Simulation summary

formula; symmetry; method; result
FrK(ClO4)2; R-3m; r²SCAN shifted to the HSE06 gap; "onset of direct absorption at 1 per μm 8.86 eV; theoretical onset above band gap 1.19 eV; onset of direct absorption at 10 per μm 9.08 eV; direct absorption at 589 nm 0.00 per μm; efficiency of an ideal solar cell 0.5 μm thick by direct absorption 0.0 %"
cesium pertechnetate (CsTcO4); Pnma; r2SCAN meta-GGA; distance to the next valence band 0.00 eV
La2AsTe; P4/mmm; r²SCAN+rVV10; "colour CIELAB (L*) 60; colour CIELAB (a*) -3; colour CIELAB (b*) -1; colour CIELAB (C*) 3"
Ag2OF2; C2/m; r2SCAN meta-GGA; "energy above hull 63 meV/atom; cohesive energy 2.94 eV/atom; density 5.77 g/cm³"
C5H6N6S4; P-1; r²SCAN+rVV10; "electrons per atom (filled shells, S 3p) 3.8; band centre from the valence band top (filled shells, S 3p) -3.71 eV"
FeZrSbO6; P312; r²SCAN+U; bulk modulus 206 GPa
Pd2CuAg6; C2/m; r2SCAN meta-GGA; "field gradient Vzz (Pd) -0.93 ×10²¹ V/m²; field gradient's asymmetry (Pd) 0.96; quadrupole coupling size (Pd) 14.8 MHz; highest NQR line (Pd) 3.94 MHz; field gradient Vzz (Cu) 0.31 ×10²¹ V/m²; field gradient's asymmetry (Cu) 0.63"
Ge3Te4; C2/m; r²SCAN+rVV10; resistivity times mean free path along worst axis 29.1 ×10⁻¹⁶ Ω m²
C8H5F; P2_1; r²SCAN+rVV10; "hole mass (at 8° from [101]) 8.4 m_e; hole mass (along b) 20 m_e; hole mass (at 10° from [10−1]) 31 m_e"
Ge3SbTe6; P2_1/m; r²SCAN+rVV10; "nearest neighbours (Ge–Te) 2.68 Å; nearest neighbours (Sb–Te) 2.85 Å; nearest neighbours (Te–Te) 2.88 Å"
CsPb2F7; Cmmm; r2SCAN meta-GGA; "nearest neighbours (Pb–F) 2.24 Å; nearest neighbours (Cs–F) 3.14 Å"
vacancy-ordered double perovskite cesium tellurium chloride; -; r²SCAN+rVV10 shifted to the HSE06 gap; "refractive index at long wavelengths 1.99; electronic permittivity 3.97; refractive index at 589 nm 2.09; Abbe number 12; onset of direct absorption at 1 per μm 3.52 eV; theoretical onset above band gap 0.23 eV"